{"compound": "Sr3CuPtO6", "space_group": "C2/c", "system": "Sb incorporated on the Pt sublattice, 1 out of 4", "method": "r2SCAN+rVV10", "remark": "not the ground state", "calculated maximum gap around the Fermi energy [eV]": 1.287, "calculated highest occupied to lowest unoccupied eigenvalue gap [eV]": 0.000}
{"compound": "WMo2CrN4", "space_group": "P3m1", "system": "C incorporated on the N sublattice (site 5 of 8), doped with 12.5% carbon", "method": "HISS", "remark": "doubtful: the average over energy may be far from the value at the Fermi level itself, and can even change the other way", "density of states within about 0.4 eV of the Fermi energy [states/eV per atom]": 0.244}